Simulation summary

| crystal | space group | case | theory | result |
|---|---|---|---|---|
| thallium(I) orthovanadate (Tl3VO4) | Imm2, no. 44 | - | DFT (r2SCAN) | hole mass in the heaviest direction 1.78 mₑ; holes' distance to the next band at their edge 1.31 eV; electrons' least distance to the next band, among the states near their edge 0.28 eV; holes' least distance to the next band, among the states near their edge 1.03 eV |
| CuC4N3 | P1, no. 1 | - | hybrid DFT (HSE06) | calculated band gap 3.7 eV |
| SrGeTeS | Pmn21, no. 31 | - | DFT (r2SCAN) | calculated band gap 1.1 eV |
| CsPbClF2 | P4mm, no. 99 | - | r2SCAN+rVV10 | volume 27 Å³ per atom |
| LaICl2 | P21/m | - | hybrid DFT (HSE06) | calculated least direct gap 4.08 eV |
| strontium germanate (SrGeO3) | Pm-3m, no. 221 | - | a fit to the RPA's screening (on r2SCAN's bands) | inverse range of the screening 1.50 Å⁻¹ |
| tantalum vanadium hydride TaV3H4 | C2/m, no. 12 | - | DFT (PBEsol) | lowest optical vibration at Γ 153 cm⁻¹; highest vibration at Γ, without the longitudinal shift 1627 cm⁻¹; frequency of H in step with its own copies 1389 cm⁻¹ |
| lead tungstate (PbWO4) | Cc, no. 9 | - | hybrid DFT (HSE06) | net moment 0.0 μB per atom |
| thorium iridium selenide ThIrSe | P4/nmm, no. 129 | - | DFT (r2SCAN) | energy of formation -1.3 eV per atom |
| Hg3Se2Cl2 | I213, no. 199 | - | DFT (r2SCAN) | electronic permittivity 5.32; lowest optical vibration at Γ 21 cm⁻¹; highest vibration at Γ, with the longitudinal shift 222 cm⁻¹; mean frequency of the polar vibrations 45 cm⁻¹ |
| BaPbSi2O6 | Cmcm, no. 63 | - | an optimally tuned hybrid (PBE-based) | tuned share of exact exchange at short range 30.4 %; spread of the Wannier function that it's tuned on 1.22 Å² |
| Na3SrNiGe | P-3m1 | - | DFT (r2SCAN) | share of sunlight that a flat surface absorbs 25 %; plasmonic quality −ε1/ε2 at 633 nm 1.27; reflectance at 633 nm 66 %; transmittance of daylight through a film 10 nm thick 63 %; contrast of the reflectance between polarisations at 633 nm 9 points; mean ε2 of the transitions between bands from 800 to 2500 nm 20.9 |
| titanium indium hydride Ti7InH2 | P-6m2, no. 187 | - | DFT (PBEsol) | density 5.37 g/cm³; states at Fermi level 1.15 per eV per atom |
| Ca4Bi3Sb | Pm-3m | - | r2SCAN, for the best-conducting or the mean polarisation | energy of the lowest plasmon for the best-conducting or the mean polarisation 2.14 eV |
| tantalum dihydride (TaH2) | Fm-3m, no. 225 | - | DFT (r2SCAN) | highest vibration at Γ, without the longitudinal shift 1312 cm⁻¹; lowest optical vibration 1056 cm⁻¹; frequency of H in step with its own copies 1188 cm⁻¹ |
| barium orthotitanate (Ba2TiO4) | P21/c, no. 14 | temperature: 300 | Boltzmann equation in PET-MAD, on a structure that the potential relaxed and DFT didn't | mean lattice thermal conductivity at 300 K by the Boltzmann equation in a learned potential 1.19 W/(m K); lattice thermal conductivity in its best direction at 300 K by the Boltzmann equation in a learned potential 1.41 W/(m K); lattice thermal conductivity in its worst direction at 300 K by the Boltzmann equation in a learned potential 1.06 W/(m K); ratio of the best direction's lattice thermal conductivity to the worst's at 300 K by the Boltzmann equation in a learned potential 1.33; mean lattice thermal conductivity with one isotope of each element at 300 K by the Boltzmann equation in a learned potential 1.19 W/(m K); mean width of the phonons, as a share of their frequency, at 300 K by the Boltzmann equation in a learned potential 4.8 % |
| gallium aluminum oxide Ga2Al4O9 | C2/c, no. 15 | - | DFT (r2SCAN) | density 4.87 g/cm³; energy above competing phases 17 meV/atom; cohesive energy 5.91 eV/atom |
| Cs8Ta7SbF48 | R-3, no. 148 | - | DFT (r2SCAN) | electronic permittivity 2.13; lowest optical vibration at Γ 20 cm⁻¹; highest vibration at Γ, with the longitudinal shift 684 cm⁻¹ |
| lithium strontium copper phosphide LiSr2CuP2 | Pmmn, no. 59 | - | r2SCAN, of the electrons alone, at long wavelengths | refractive index 2.920; birefringence 0.195 |
| TlIn3AsP3 | Pmm2 | - | r2SCAN+rVV10 | density 5.61 g/cm³; energy above competing phases 51 meV/atom; cohesive energy 3.23 eV/atom |
| Mg3POBr | R3m, no. 160 | - | DFT (r2SCAN) | volume 18 Å³ per atom |
| BaSrBiTaO6 | P21, no. 4 | - | DFT (r2SCAN) | mean electron mass 0.90 electron masses |
| SnGeOs2S2 | Pm, no. 6 | - | DFT (r2SCAN) | net moment 0.0 μB per atom |
| potassium tritelluride (K2Te3) | Immm, no. 71 | - | DFT (r2SCAN) | net moment 0.0 μB per atom |
| lithium cobalt telluride LiCoTe2 | P-3m1, no. 164 | - | DFT (PBE) | volume 20 Å³ per atom |
| Na-Al-Sn compound NaAlSn | P4/nmm, no. 129 | - | DFT (r2SCAN) | phonon-limited resistivity at 300 K along the best direction 54.75 μΩ cm; ratio of the highest to the lowest resistivity by direction 53.85; phonon-limited resistivity at 77 K by Ziman's formula in r2SCAN 17.05 μΩ cm; rise of the phonon-limited resistivity with temperature at 300 K in r2SCAN 0.348 % per K; Drude lifetime of the electrons at 300 K in r2SCAN 6.5 fs; plasma energy in r2SCAN 3.04 eV |
| lead selenite (PbSeO3) | R3m, no. 160 | - | r2SCAN+rVV10 | net moment 0.0 μB per atom |
| LaNi4Ga | P-6m2 | pair: Ga Ni | a learned potential, in random cells that it relaxed and DFT didn't | ordering energy by a learned potential, in cells that it relaxed and DFT didn't 15 meV per atom |
| AlICl6 | P21, no. 4 | - | r2SCAN+D4 | calculated band gap 2.5 eV |
| Rb2SnI2Br4 | I4/m | - | r2SCAN+rVV10 | hole mass in the heaviest direction 2.79 mₑ; holes' distance to the next band at their edge 0.00 eV; electrons' least distance to the next band, among the states near their edge 3.74 eV; holes' least distance to the next band, among the states near their edge 0.00 eV; distance from the electrons' edge to the other spin's 0.00 eV; distance from the holes' edge to the other spin's 0.00 eV |
| strontium palladium hydride Sr2PdH4 | I4/mmm, no. 139 | temperature: 600, bands: hse06, doping: 20 | Boltzmann transport at a constant relaxation time (r2SCAN's bands fitted to HSE06's, with spin-orbit coupling) | Seebeck coefficient with 10²⁰ holes per cm³ at 600 K from the bands alone 221 μV/K; conductivity mass with 10²⁰ holes per cm³ at 600 K 0.93 mₑ; complexity factor with 10²⁰ holes per cm³ at 600 K 1.5; peak power factor with holes at 600 K for 10 fs 15.9 μW/(cm K²); peak power factor with holes at 600 K for 10 fs along the best axis 23.8 μW/(cm K²); ratio of the best axis's peak power factor with holes at 600 K to the worst axis's at that doping 186.8 |
| LaAcO2Te | Cmcm, no. 63 | - | hybrid DFT (HSE06) | energy of formation -3.2 eV per atom |